Simulation summary

Crystal & System & Theory & Remark & Shift in adsorption energy vs. the clean surface (positive if weaker) [eV] \\
\hline
HI(ads) on Ru(0001) at a preadsorbed 1,5-COD coverage of 1.3 nm⁻² & 1.59 nm² cell, cod: 1,5-cyclooctadiene & RPBE//rev-vdW-DF2 & the same calculation in rev-vdW-DF2 missed its lab check on clean surfaces; an adsorbed state may be short-lived; the clean surface's cell may differ in width & 0.18 \\